Computed values

At the DFT-r2SCAN level, tetragonal HgCd3S3Se in P4/mmm (remark: doubtful: two programs disagree under PBEsol) shows an Im(ñ) at 589 nm of 0.287.

According to DFT-HSE06, cubic GaGdO3 in Pm-3m (same cell size and shape as LaGaO3) has an Im(ñ) at 589 nm of 0.000.

At the evGW@r²SCAN level, monoclinic GaAgSO in Pc (P1 atomic arrangement with 50% mixed pairs) (remark: doubtful) shows an Im(ñ) at 589 nm of 0.001.

According to DFT-PBEsol, tetragonal Pt8V in I4/mmm (remark: doubtful: two programs disagree under PBEsol) has an Im(ñ) at 589 nm of 5.443.